Calculated properties

monoclinic InSc₃O₆ (Pm), at 4 gigapascals
functional: GGA-PBE
cell volume per atom: 12 Å^3/atom

body-centered tetragonal Sn (I4/mmm), -2.4% uniaxial strain parallel to [100]
functional: WC+SOC
theoretical band-gap energy: 0.0 eV
expt.: unstrained Sn (α): band gap 0.0 eV (300 K, direct)

C, isolated sheet, +3% in-plane biaxial strain
functional: PET-MAD-S 1.6 (machine-learned potential)
total energy per atom referenced to zero strain: 46.45 meV/atom
average in-plane stress (tensile positive): 8.907 N/m

rhombohedral InGa₃B₄O₁₂ (R32)
functional: GGA-PBE
remark: doubtful
mh* (harmonic average over directions): 3.528 m0